crystal & case & functional & remark & result \\
\hline
gaseous ZrCl4 & name: zirconium tetrachloride & PBE0-D3(BJ)//ωB97X-D3(BJ) & not checked against measurements & adiabatic ionisation energy 11.11 eV; vertical first electron affinity 1.06 eV; adiabatic electron affinity (EA_a) 1.58 eV; anion VDE 2.23 eV \\
gaseous HI & name: hydrogen iodide & ωB97M-V//ωB97X-D3(BJ) & not checked against measurements & adiabatic ionisation energy 10.20 eV; adiabatic EA (anion relaxes to weakly associated fragments) 0.16 eV; VDE of the anion (dissociated into weakly bound fragments) 2.22 eV \\
gaseous GaMe2F & name: fluorodimethylgallium & PBE0-D3(BJ)//ωB97X-D3(BJ) & not checked against measurements & adiabatic ionisation energy 9.45 eV; adiabatic electron affinity (EA_a) 0.21 eV; anion VDE 1.16 eV \\
gaseous Se(OiPr) & name: isopropoxoselenium & ωB97M-V//ωB97X-D3(BJ) & not checked against measurements & adiabatic ionisation energy 8.40 eV \\
gaseous Zn(CH2SiMe3)Cl & name: chloro(trimethylsilylmethyl)zinc & B2GP-PLYP-D3(BJ)//ωB97X-D3(BJ) & not checked against measurements & adiabatic ionisation energy 9.15 eV; adiabatic electron affinity (EA_a) 0.34 eV; anion VDE 1.38 eV \\
gaseous AsF2Br & name: bromodifluoroarsine & PBE0-D3(BJ)//ωB97X-D3(BJ) & not checked against measurements & adiabatic ionisation energy 10.95 eV; adiabatic electron affinity (EA_a) 1.44 eV; anion VDE 3.55 eV \\
gaseous MoH2Cl2 & name: dichlorodihydridomolybdenum & B2GP-PLYP-D3(BJ)//ωB97X-D3(BJ) & not checked against measurements; a ground state's spin is unsure & IP_ad (cation rearranges during geometry optimization) 8.68 eV \\
gaseous SiF(NEtMe) & name: (ethylmethylamido)fluorosilicon & ωB97M-V//ωB97X-D3(BJ) & not checked against measurements & adiabatic ionisation energy 8.62 eV \\
gaseous CuCl(OH) & name: chloro(hydroxo)copper & r2SCAN-D4//ωB97X-D3(BJ) & not checked against measurements; a ground state's spin is unsure & adiabatic ionisation energy 10.38 eV \\
gaseous SiBrI3 & name: bromotriiodosilane & CCSD(T)//ωB97X-D3(BJ) & not checked against measurements & IP_ad (cation rearranges during geometry optimization) 9.25 eV; vertical first electron affinity 0.63 eV; adiabatic electron affinity (EA_a) 1.66 eV; anion VDE 2.60 eV \\
gaseous CHBr3 & name: tribromomethane & CCSD(T)//ωB97X-D3(BJ) & not checked against measurements & IP_ad (cation rearranges during geometry optimization) 10.19 eV; adiabatic electron affinity (EA_a) 1.06 eV; anion VDE 2.69 eV \\
gaseous Se(NH2)(OiPr) & name: amido(isopropoxo)selenium & r2SCAN-D4//ωB97X-D3(BJ) & not checked against measurements; the ion is at best metastable & adiabatic ionisation energy 7.74 eV \\